* Cs1 I2 K2 O1 Rb1 (I4mm), neutral missing rubidium atom, 35-atom cell: HSE06 calculated maximum gap around the Fermi energy 1.909 eV, calculated occupied-unoccupied gap 0.593 eV, total magnetization of the cell 1 μB, maximum atom-resolved spin moment 0.912 μB
* ordered Zr$_{0.5}$Ti$_{1.5}$CoNiGe$_2$ (Pm): HSE06 formation energy from the elements -0.60 eV per atom
* Cs2 Sn1 Te4 Zn1 (I$\bar{4}$2m): r2SCAN+D3(BJ)+SOC formation energy from the elements -0.79 eV per atom
* Be1 Hg3 S4 (I$\bar{4}$2m), (100) surface, 14.0 Å film: r2SCAN calculated E$_g$^dir 0.849 eV
* YIrO4 (P21/c), (001) surface, 7.2 Å film: PBEsol (remark: doubtful: the gap is so narrow that the bands may be crossed or inverted) calculated band gap E$_g$ 0.13 eV
* TiO (titanium monoxide) (P$\bar{6}$2m), strontium substitutional on titanium (6-fold site), 1 in 18: LDA density of states within about 0.4 eV of the Fermi energy 0.210 states/eV per atom
* Cr1 Mo1 W1 (P4/nmm), (100) surface, 7.6 Å film: LDA (remark: doubtful: it includes the strain energy of another functional's geometry) surface energy γ 3.75 J m⁻²
* TiRhCu (I4mm), (110) surface, 11.1 Å film: PBEsol calculated band gap E$_g$ 0.00 eV
* InAl4P2As3 (Imm2), (100) surface, 4.0 Å film: HSE06 calculated E$_g$^dir 2.413 eV
* Au1 Ba2 Sb1, (110) film, about 12 Å thick (on the ordered crystal's own axes), with Bi for the outermost Sb: r2SCAN VBM depth below vacuum 3.05 eV
* Al6 Co2 Pt1 Rh3 (Cmmm): optB88-vdW magnetic moment per atom 0.06 μB per atom
* Mo10CuRhAl4 (I-42m): PBEsol volume 14.7 Å^3/atom
* MgAg2Cu (Fm-3m): r2SCAN lattice parameter a 6.336 Å, ρ 7.929 g/cm3, avg. NN distance r$_{NN}$ 2.743 Å, min. internuclear distance 2.743 Å
* Mg3La3PdAu2 (P-62m): r2SCAN lattice parameter a 7.854 Å, length of lattice vector c 4.218 Å, ρ 7.296 g/cm3, avg. NN distance r$_{NN}$ 2.980 Å, min. internuclear distance 2.777 Å
* Ni3 Se4 Te2 (C2/m), (010) surface, 3.7 Å film: r2SCAN work function φ 4.93 eV
* Ga4 O8 Ti1 (P$\bar{1}$), sulfur substitutional on oxygen (next to 3 Ga), 1 in 16: PBE0 calculated maximum gap around the Fermi energy 4.579 eV, calculated occupied-unoccupied gap 4.579 eV
* S2 Se4 Sn2 Zr1 (Cm), sheet, 1 layer: rVV10 (remark: doubtful: the gap is so narrow that the bands may be inverted) average electron effective mass 0.53 m0
* B1 Ir6 Sc1 Y1 (F$\bar{4}$3m): PET-OMat-S (machine-learned potential) transverse acoustic velocity v$_T$ in polycrystalline form 2.768 km/s, Debye temperature Θ$_D$ from the average sound velocity 371.6 K
* Fe1 O2 Pt1 (R$\bar{3}$m), (11$\bar{2}$0) surface, 6.9 Å film: MACE-MPA-0 (machine-learned potential) surface energy γ 0.85 J m⁻²
* Cr4 Fe1 Mg1 O8 (Imm2): PBEsol density of states within about 0.4 eV of the Fermi energy 0.231 states/eV per atom, spin polarization near E$_F$ -98.14 %, maximum atom-resolved spin moment 3.175 μB
* Ga2 Ge2 La1 (P$\bar{3}$m1), (11$\bar{2}$0) surface, 4.4 Å film: r2SCAN work function φ 3.86 eV
* Ir3 Zn1 (I4/mmm), (100) surface, 7.6 Å film: HSE06 (remark: doubtful: it includes the strain energy of another functional's geometry) surface energy γ 2.71 J m⁻²
* Mn3 Pt1 S8 (R$\bar{3}$m): rVV10 maximum atom-resolved spin moment 2.881 μB
* Cl2 O1 Os1 (Immm), sheet, 2 layers: rev-vdW-DF2 calculated band gap E$_g$ 0.00 eV